When Si-O bond breaking by aqueous F⁻ etchant in the SiF₃-OHf(OH)₃ cluster model of Hf silicate (microsolvated by 3 extra waters, 1 mol/L etchant, associative route) is calculated with B3LYP-D4/C-PCM (remark: this method missed its lab check; the metal has fewer neighbors than in many solids, so may react far more easily than its film; the metal may hold too few waters; forms with a further bridge, which can be much lower, were left out), the Gibbs energy rise at 25 °C (between the two points that set ωB97M-V's barrier) is 39.0 kJ/mol.
When a complex of an indium-on-gallium substitution and a fluorine-on-nitrogen substitution in wurtzite gallium nitride (space group P6₃mc, No. 186) (charge state +1, total spin 1/2, point group approx. Cs) is calculated with DD-PBE0 on HSE06 geometries (remark: this charge is never the stable one), the net spin on all the F atoms is 0.14 electrons, the net spin on all the Ga atoms is 0.16 electrons, the net spin on all the In atoms is 0.31 electrons and the net spin on all the N atoms is 0.39 electrons.
When the solution-phase equilibrium C₂H₇NO + [Hg(C₂H₇NO)(H₂O)₃]²⁺ ⇌ [Hg(C₂H₇NO)₂]²⁺ + 3 H₂O (solvent: water) (ligand, in any protonation state: ethanolamine) is calculated with DLPNO-CCSD(T)/CBS//B3LYP-D4 plus ωB97M-V/SMD solvation with no outer waters (remark: the same calculation in ωB97M-V/SMD missed its lab check; the method's mean absolute error on like measurements is 9.5 log units), the log10 of the binding constant at 25 °C is 18.1.
We ran r²SCAN on Si-doped BAs (F-43m, 5.7×10²⁰ cm⁻³, 1.56% of As sites substituted) (periodically repeated neutral dopants, lattice constants fixed at the undoped r2SCAN values) (remark: the same calculation in HSE06 missed its lab check) and found that its change from spin-orbit coupling in the optical effective mass (undoped host with as many holes in rigid bands) is 14 %.
We ran HSE06-D3(BJ)//r2SCAN+rVV10 on the reaction O-H* + O-Mg(C5H5)* → (O)2Mg* + CpH (later ligand exchange; following O-H* + MgCp2 → O-Mg(C5H5)* + CpH; the grafted Mg is bonded to two O and one OH of the surface) on hydroxylated monoclinic HfO₂ (001) with a bridging OH density of 7.6 nm⁻² (computational cell spanning 1.06 nm^2) and found that its calculated gap of the thin slab with its surface states (before the step) is 4.04 eV, its highest occupied level of the slab (before the step, relative to vacuum) is -6.24 eV, its lowest unoccupied level of the slab (before the step, relative to vacuum) is -2.20 eV, its calculated gap of the thin slab with its surface states (at the transition state) is 5.00 eV, its calculated gap of the thin slab with its surface states (after the step, with any gaseous product gone) is 4.88 eV and its highest occupied level of the slab (after the step, with any gaseous product gone, relative to vacuum) is -7.00 eV.
When an N dangling bond (backed by two Si) with added H near the interface of Si3N4 on Si(001) (3.1 Å into the amorphous Si3N4 from interface 1) is calculated with HSE (remark: one site in one model; a lower structure may be missing; not checked against measurements), the binding energy (positive if bound) relative to a free H atom (charge 0 before and after) is 4.84 eV, the binding energy (positive if bound) relative to a free H atom (Fermi level at the VBM of Si) is 4.40 eV, the binding energy (positive if bound) relative to a free H atom (Fermi level at mid-gap of Si) is 3.84 eV and the binding energy (positive if bound) relative to a free H atom (Fermi level at the CBM of Si) is 3.27 eV.
We ran PW6B95-D3(BJ)//ωB97X-D3(BJ) on the gas-phase protonolysis Al(CH₃CH(CH₃)O)(CH₃)I + HI → Al(CH₃CH(CH₃)O)I2 + CH₄ (remark: the same calculation in ωB97M-V missed its lab check on activation energies) and found that its activation enthalpy at 298 K (from separated reactants, singlet path) is 19.6 kJ/mol.
We ran LDA on r2SCAN+rVV10 geometries on a zero-bias junction of FE Hf₀.₅Zr₀.₅O₂(001) (Pca2_1) with Ti-terminated TiN(111) on both sides (8 cation planes thick, ordered alloy, rock-salt TiN strained to fit the film, abrupt single-domain model, polarization counted from cubic fluorite, polarized from bottom to top, with one added O atom between cation planes 1 and 2 from the bottom, one per 79 Å², neutral cell) (remark: not checked against measurements; the film became distorted at an interface) and found that its formation energy of the added O (relative to O2 at 0 K, uncorrected) is -2.86 eV.